Computed values

- wurtzite BeO in P63mc, F on O's site, charge +1, no free-carrier scattering, 1e20 defects/cm³, averaged over directions: HSE06 (partly with r²SCAN force constants) + T-matrix and Boltzmann transport (remark: the same calculation in r2SCAN missed its lab check on dopants that give free carriers; the defect's scattering is probably a little low) κ_lat at 300 K with boundary scattering (L = 20 nm) 49.5 W/(m K), κ_lat at 300 K with boundary scattering (L = 100 nm) 119 W/(m K), κ_lat at 300 K with boundary scattering (L = 1000 nm) 202 W/(m K)
- the gas-phase dissociation Zr(NMe2)(OH) → Zr(OH) + NMe2: PBE0-D3(BJ)//ωB97X-D3(BJ) (remark: not checked against measurements; a ground state's spin is unsure) bond dissociation energy at 0 K 3.81 eV
- ruthenium aluminide (RuAl) in Pm-3m, (100)-oriented surface, 17.9 Å slab, cut between atomic planes 1.49 Å apart, with Ru outermost on one side and Al on the other, reconstructed in a cell of 4.22 × 4.22 Å, on the side cut with Ru outermost, for the Al atom 1.47 Å below the outermost atom: DFT-r2SCAN (remark: r2SCAN probably overstates the clean faces' magnetism) Bader effective charge Q 2.02 e, closest Al-Ru contact 2.459 Å, atomic magnetic moment 0.02 Bohr magnetons
- cyclo[C(CHC)CHCHCHCH] adsorbed on Ru(0001) precovered with 3.9 O per nm², 1.02 nm² cell: optB88-vdW//rev-vdW-DF2 (remark: the same calculation in rev-vdW-DF2 missed its lab check on clean surfaces; the layer rearranges into a higher form than its reference, and a lower one may exist) E_form using CH4 gas and H2 gas as references 6.44 eV, change in adsorbate binding energy from the clean surface (positive = weakened, negative = strengthened) 0.66 eV
- gallium nitride (GaN), Mn_{Ga} center, in the growth that favours it most, with chemical potentials relative to the elements of -0.39 eV for Mn and -0.27 eV for Ga: r²SCAN with HSE06 band edges (remark: not checked against measurements) defect formation energy ΔH_D,q (q = +2, E_F = E_V) -0.84 eV, defect formation energy ΔH_D,q (q = +1, E_F = E_V) 0.08 eV, defect formation energy ΔH_D,q (q = 0, E_F = E_V) 1.44 eV, defect formation energy ΔH_D,q (q = -1, E_F = E_V) 3.40 eV, E_form (E_F at midgap) 1.44 eV
- the gas-phase reaction Sn(NEtMe)4 → Sn(NEtMe)3 + NEtMe: r²SCAN-D4//PBE0-D3(BJ) (remark: not checked against measurements) bond dissociation energy at 298 K (as an enthalpy) 186.3 kJ/mol
- gaseous SiMeBr, name: bromo(methyl)silicon: binary-encounter-Bethe (BEB) theory on Hartree-Fock orbitals with an ωB97M-V threshold (remark: not checked against measurements) 70 eV total electron ionisation (EI) cross-section 10.5 Å², 100 eV total electron ionisation (EI) cross-section 9.81 Å², 200 eV total electron ionisation (EI) cross-section 7.32 Å², 500 eV total electron ionisation (EI) cross-section 4.09 Å², 1000 eV total electron ionisation (EI) cross-section 2.43 Å²
- polar Pca2₁ ZrO2 with cation-site fractions of 12.5% Y and 6.25% Mo, stress-free, one quasi-random Zr26Y4Mo2O64 cell, single domain, axis 1 the long one and 3 along the polarization as counted from fluorite: DFT-r2SCAN (remark: not checked against measurements) elastic stiffness C44 75 GPa, elastic stiffness C55 60 GPa, elastic stiffness C66 97 GPa
- α-germanium telluride in R3m, Cr_{Ge} center, in the growth that favours it most, with chemical potentials relative to the elements of -1.27 eV for Cr and 0 eV for Ge: r²SCAN+rVV10 with HSE06 band edges (remark: not checked against measurements) defect formation energy ΔH_D,q (q = +1, E_F = E_V) 1.00 eV, defect formation energy ΔH_D,q (q = 0, E_F = E_V) 1.11 eV, defect formation energy ΔH_D,q (q = -1, E_F = E_V) 1.58 eV, E_form (E_F at midgap) 1.11 eV
- wurtzite AlN:Si with 6.25% cation-site substitution and 2.08% of cation sites vacant for charge compensation, (0001) film at -1% biaxial strain, one quasi-random Al44Si3N48 cell, single domain: DFT-PBEsol (remark: not checked against measurements) elastic stiffness C11 384 GPa, elastic stiffness C12 145 GPa, elastic stiffness C13 104 GPa, elastic stiffness C33 371 GPa, elastic stiffness C44 104 GPa
- beta-Ga2O3 in C2/m, C on O's site next to N on O's site, charge -1, at a 3-fold site of O, C1 but nearly Cs symmetry, local vibrational mode: the highest of 2: DFT-r2SCAN (remark: its lab check passed, but had no case like this; may lie within the host's longitudinal optical band) wave number within the harmonic approximation 836 cm-1, harmonic wavenumber after ¹⁴N → ¹⁵N isotopic substitution at the defect N atom 832 cm-1
- quartz (silica) in P3221, C_{O}-K_{i} complex, charge 0, C1 symmetry, local vibrational mode: the highest of 2, in a phonon gap: DFT-r2SCAN (remark: its lab check passed, but had no case like this) ¹²C→¹³C isotope shift of the harmonic frequency for the defect's C atom -29.0 cm-1